Crystal, Space group, Case, Theory, Remark, Result, observed
Ta₃C₂Si, No. 194, -1.5% (0001) biaxial strain, PBEsol, -, mean density of states in a window of roughly ±0.4 eV centred on E_F 0.410 states/eV per atom; total energy per atom referenced to zero strain 5.157 meV atom⁻¹; mean in-plane normal stress in the tension-positive convention -5.002 GPa, -
Mn₂FeTe₃, No. 167, "+3% biaxial strain in (0001), no Poisson relaxation", PBEsol, doubtful, mean density of states in a window of roughly ±0.4 eV centred on E_F 1.026 states/eV per atom; spin polarization near the Fermi level -38.20 %; total energy per atom referenced to zero strain 10.83 meV atom⁻¹, -
RuCo2Ni2Si10, R3m, -, PBE, -, mean density of states in a window of roughly ±0.4 eV centred on E_F 0.270 states/eV per atom, -
HfMoS₅, No. 31, -, r2SCAN, -, mean density of states in a window of roughly ±0.4 eV centred on E_F 0.386 states/eV per atom, -
TiVC2, Fd-3m, -, PBE, -, mean density of states in a window of roughly ±0.4 eV centred on E_F 0.409 states/eV per atom; ΔE relative to the R3̄m configuration -0.096 meV atom⁻¹, -
CuInSnO4, Pmc21, at 5 GPa, TPSS, -, mean density of states in a window of roughly ±0.4 eV centred on E_F 0.188 states/eV per atom, -
HfTi₂TaSi₈, No. 6, at 2 gigapascals, PBEsol, -, mean density of states in a window of roughly ±0.4 eV centred on E_F 0.362 states/eV per atom, -
Fe5Si3, P63/mcm, -1% biaxial strain in the (0001) plane, RPBE, -, mean density of states in a window of roughly ±0.4 eV centred on E_F 0.816 states/eV per atom; spin polarization near the Fermi level -50.48 %; maximum local spin moment 1.874 Bohr magnetons, "unstrained Fe5Si3 (D8_8 (Mn5Si3 type), P63/mcm): ordered moment 1.05 μB (for Fe, 0 K, 4d site)"
CoCuSb₆, No. 31, -, PBE+D3(BJ), -, mean density of states in a window of roughly ±0.4 eV centred on E_F 0.504 states/eV per atom, -
GeSi2C2Sn, P3m1, +2.25% biaxial strain in the (0001) plane, optB88-vdW, doubtful, mean density of states in a window of roughly ±0.4 eV centred on E_F 0.087 states/eV per atom, -
In3Ag5O4, C2/m, at 3 GPa, PBEsol, -, mean density of states in a window of roughly ±0.4 eV centred on E_F 0.299 states/eV per atom, -
TaNbW2Te8, P-6m2, -, WC, -, mean density of states in a window of roughly ±0.4 eV centred on E_F 0.459 states/eV per atom, -